rhombohedral Cr1 Rb1 S2 (space group R3m) by PBEsol+SOC => magnetic moment 0.7 μB per atom
monoclinic ordered LiGaSTe0.5Se0.5 (space group C2) by r2SCAN => static dielectric constant 8